PBE0-D3(BJ)//ωB97X-D3(BJ) gives the CH2F + I⁻ channel of DEA to gaseous CH2FI (remark: not checked against measurements) a minimum energy thermochemically required for the reaction at 0 K of -0.72 eV.
B2GP-PLYP-D3(BJ)//ωB97X-D3(BJ) predicts that the TaCl4(NH3) + Cl⁻ channel of DEA to gaseous TaCl5(NH3) (remark: not checked against measurements) has a minimum energy thermochemically required for the reaction at 0 K of 0.35 eV.
ωB97M-V//ωB97X-D3(BJ) gives the Mn(CO)3 + I⁺ + 2e⁻ channel in the electron ionization of gas-phase MnI(CO)3 (remark: not checked against measurements; includes a large, rough spin-orbit shift; a ground state's spin is unsure) a minimum energy thermochemically required for the reaction at 0 K of 13.17 eV.
B2GP-PLYP-D3(BJ)//ωB97X-D3(BJ) gives the VOF⁺ + O + 2e⁻ channel in electron ionization of gaseous VO2F (remark: not checked against measurements) a minimum energy thermochemically required for the reaction at 0 K of 14.77 eV.
B2GP-PLYP-D3(BJ)//ωB97X-D3(BJ) predicts that the TaOI⁺ + O + 2e⁻ channel in electron ionization of gaseous TaO2I (remark: not checked against measurements) has a minimum energy thermochemically required for the reaction at 0 K of 14.70 eV.
r2SCAN-D4//ωB97X-D3(BJ) gives the gas-phase dissociative ionization e⁻ + TiF2(NMe2) → TiF2 + NMe2⁺ + 2 e⁻ (remark: not checked against measurements; a ground state's spin is unsure; the ion is taken intact, though it has a lower isomer) a minimum energy thermochemically required for the reaction at 0 K of 12.27 eV.
ωB97M-V//ωB97X-D3(BJ) predicts that the electron-induced heterolytic cleavage FeBr(CO)4 → Fe(CO)4⁺ + Br⁻ in the gas phase (remark: not checked against measurements; a ground state's spin is unsure) has a minimum energy thermochemically required for the reaction at 0 K of 6.42 eV.
ωB97M-V//ωB97X-D3(BJ) gives the SiH(OSiH3) + H⁺ + 2e⁻ channel in the electron ionization of gas-phase SiH2(OSiH3) (remark: not checked against measurements) a minimum energy thermochemically required for the reaction at 0 K of 15.74 eV.
ωB97M-V//ωB97X-D3(BJ) gives the gas-phase dissociative ionization e⁻ + GeH2Me2 → GeHMe2 + H⁺ + 2 e⁻ (remark: not checked against measurements) a minimum energy thermochemically required for the reaction at 0 K of 17.04 eV.
ωB97M-V//ωB97X-D3(BJ) gives the gas-phase dissociative ionization e⁻ + ScH(OMe)2 → Sc(OMe)2 + H⁺ + 2 e⁻ (remark: not checked against measurements) a minimum energy thermochemically required for the reaction at 0 K of 16.58 eV.
r2SCAN-D4//ωB97X-D3(BJ) gives the gas-phase DEA reaction CoFCl2 + e⁻ → CoFCl⁻ + Cl (remark: not checked against measurements) a minimum energy thermochemically required for the reaction at 0 K of 0.34 eV.
B2GP-PLYP-D3(BJ)//ωB97X-D3(BJ) predicts that the gas-phase dissociative electron attachment e⁻ + ZnEt(NEtMe) → ZnEt + NEtMe⁻ (remark: not checked against measurements) has a minimum energy thermochemically required for the reaction at 0 K of 2.39 eV.